Calculated properties

Calculations on diffusion of the Si self-interstitial along the (111) twin boundary in MnP-type NiSi with r2SCAN meta-GGA (remark: not checked against measurements; the defect's lowest form includes an antisite, and might come apart) yield an energy of the defect at the boundary minus that of the same defect in bulk NiSi of -2.01 eV.